{"compound": "B₂PN", "space_group": "Amm2", "method": "SevenNet-0 (machine-learned potential)", "remark": "doubtful: it includes the strain energy of another functional's geometry", "energy of mixing from BN and BP in the Fmm2 structure [meV/atom]": 390.8}